First-principles data

crystal & symmetry & theory & remark & electron effective mass [electron masses] \\
\hline
YInP2O8 & I-4m2 & DFT-r2SCAN & - & 0.53 \\
CdAg2GeTe2Se2 & C2 & DFT-r2SCAN & doubtful: the gap is so narrow that the bands may be inverted & 0.05 \\
AlZn2AgSO3 & Cm & r²SCAN+D4 & - & 0.24 \\
B3N2P & I-4m2 & MGGAC & - & 0.45 \\
elpasolite AlNaRb2F6 & - & DFT-r2SCAN & - & 0.49 \\
rubidium gallium scandium oxide (Rb2GaScO4) & P2/m & DFT-r2SCAN & - & 0.37 \\
platinum tin sulfide (PtSn3S8) & R-3m & DFT-r2SCAN & - & 0.49 \\
SnLi2GeSe2S2 & Cm & DFT-r2SCAN & - & 0.53 \\